{"formula": "Zn2Er", "sg": "Imma, No. 74", "xc": "DFT-r2SCAN", "formation energy from the elements [eV per atom]": -0.46}
{"formula": "LaAsP4", "sg": "P2_1/m, No. 11", "xc": "DFT-HSE06", "mean atomic volume [Å³ per atom]": 22.9}